Computed values

With r²SCAN, we obtain for substitutional Ag on W sites at the (112)[1-10] symmetric tilt grain boundary of C11b-WSi<sub>2</sub> (solute at the most compressed W site of the GB, 1 atom per 0.82 nm²) (remark: not checked against measurements) a segregation energy relative to a substitutional site in bulk WSi<sub>2</sub> (negative = favorable segregation) of -0.53 eV.
Calculations on Ti substituting for W at the coincidence interface of tetragonal WSi2(110) with Ti-terminated TiN(111) (solute on the most compressed W site, one per 0.71 nm², 4:9 cell match, 0.2° rotation, TiN strain 1.2% and 0.4%) with r²SCAN (remark: not checked against measurements; an idealized interface, with no sites tried inside the TiN) yield a segregation energy relative to a substitutional site in bulk WSi<sub>2</sub> (negative = favorable segregation) of 0.03 eV.